With r2SCAN+SOC, we obtain for Ba2 O5 U1 (space group C2/c) a band gap Eg including spin-orbit coupling (r2SCAN) of 2.12 eV. Calculations on C10H16N2O9S3 (space group P-1) with r2SCAN+SOC yield a band gap Eg including spin-orbit coupling (r2SCAN) of 4.09 eV. Calculations on C13H15NOS2 (space group P21) with r2SCAN+SOC yield a band gap Eg including spin-orbit coupling (r2SCAN) of 2.97 eV. Calculations on ZnAlF5·2H2O (space group Imma) with r2SCAN+SOC yield a band gap Eg including spin-orbit coupling (r2SCAN) of 6.13 eV. Calculations on RaPbI4 (space group C2/m) with r2SCAN+SOC yield a band gap Eg including spin-orbit coupling (r2SCAN) of 2.37 eV. Calculations on Rb2H(BH4) (space group Imm2) with r2SCAN+SOC yield a band gap Eg including spin-orbit coupling (r2SCAN) of 4.25 eV. Calculations on C9H11FN6O2 (space group P-1) with r2SCAN+SOC yield a band gap Eg including spin-orbit coupling (r2SCAN) of 3.41 eV. With r2SCAN+SOC, we obtain for Br4 F2 Rb2 Zr1 (space group C2/m) a band gap Eg including spin-orbit coupling (r2SCAN) of 3.15 eV. With r2SCAN+SOC, we obtain for Cl3 I1 Pt1 (space group C2/m) a band gap Eg including spin-orbit coupling (r2SCAN) of 0.65 eV. With r2SCAN+SOC, we obtain for garnet-type Na3Li3Sc2F12 a band gap Eg including spin-orbit coupling (r2SCAN) of 7.80 eV. With r2SCAN+SOC, we obtain for Bi1 Cl4 Na1 (space group C2/c) a band gap Eg including spin-orbit coupling (r2SCAN) of 3.20 eV. In the lab, CuAlS2 (I-42d) shows a band gap of 3.5 eV (chalcopyrite, direct). Calculations on chalcopyrite CuAlS2 (space group I-42d) with r2SCAN+SOC yield a band gap Eg including spin-orbit coupling (r2SCAN) of 2.27 eV. Calculations on Ba1 Sc1 Te3 (space group C2/m) with r2SCAN+SOC yield a band gap Eg including spin-orbit coupling (r2SCAN) of 1.06 eV. With r2SCAN+SOC, we obtain for Cs1 Se4 Y1 (space group P4/nbm) a band gap Eg including spin-orbit coupling (r2SCAN) of 0.78 eV. With r2SCAN+SOC, we obtain for As1 Ca1 O2 Pa1 (space group I4mm) a band gap Eg including spin-orbit coupling (r2SCAN) of 0.25 eV. With r2SCAN+SOC, we obtain for Cs1 O2 Y1 (space group P63/mmc) a band gap Eg including spin-orbit coupling (r2SCAN) of 3.34 eV. Calculations on La2 O6 W1 (space group P2/c) with r2SCAN+SOC yield a band gap Eg including spin-orbit coupling (r2SCAN) of 3.59 eV. With r2SCAN+SOC, we obtain for Li2PdO2 (space group Immm) a band gap Eg including spin-orbit coupling (r2SCAN) of 1.61 eV. With r2SCAN+SOC, we obtain for Rb2KHg2Cl7 (space group I4/mmm) a band gap Eg including spin-orbit coupling (r2SCAN) of 0.91 eV. Calculations on Au1 S2 Y1 (space group P63/mmc) with r2SCAN+SOC yield a band gap Eg including spin-orbit coupling (r2SCAN) of 1.73 eV. Calculations on C39H31NO4S (space group P1) with r2SCAN+SOC yield a band gap Eg including spin-orbit coupling (r2SCAN) of 2.61 eV. With r2SCAN+SOC, we obtain for C12H14N2O6S (space group C2/c) a band gap Eg including spin-orbit coupling (r2SCAN) of 4.08 eV. With r2SCAN+SOC, we obtain for Zr3TiSe8 (space group R-3m) a band gap Eg including spin-orbit coupling (r2SCAN) of 0.09 eV. Calculations on Ba4Se3S (space group Pmmm) with r2SCAN+SOC yield a band gap Eg including spin-orbit coupling (r2SCAN) of 2.26 eV.